Simulation summary

[HSE06] Ca3MgS4 (P4/mmm): calculated smallest valence-to-conduction band separation at the same k-point = 3.40 eV, calculated band gap with SOC = 3.37 eV
[HSE06] K2B12F12·4H2O (P-1): calculated smallest valence-to-conduction band separation at the same k-point = 4.05 eV, calculated band gap with SOC = 4.05 eV
[HSE06] OsRb2Br6 (I4/mmm): calculated smallest valence-to-conduction band separation at the same k-point = 1.47 eV
[HSE06] HoAlO3 (Pnma) (remark: 4f levels left out): calculated smallest valence-to-conduction band separation at the same k-point = 7.66 eV
[HSE06] RbWO8P2 (P21/c): calculated smallest valence-to-conduction band separation at the same k-point = 3.02 eV
[r2SCAN+rVV10] NpSrK2Se4 (P2/m): calculated smallest valence-to-conduction band separation at the same k-point = 1.37 eV, calculated band gap with SOC = 1.16 eV
[r2SCAN+rVV10] VHfNaSe4 (Cm): calculated smallest valence-to-conduction band separation at the same k-point = 0.25 eV, calculated band gap with SOC = 0.13 eV
[HSE06] PbSr4O5 (I4): calculated smallest valence-to-conduction band separation at the same k-point = 4.04 eV, calculated band gap with SOC = 3.50 eV, calculated minimum vertical band gap in the presence of SOC = 3.50 eV